Computed values

InAlB$_2$SbP$_3$ [Pmm2, #25] by hybrid DFT (HSE06) -> alloy formation enthalpy from the Pmm2 parent compounds InAlB$_2$P$_4$ and InAlB$_2$Sb$_4$ 37.03 meV/atom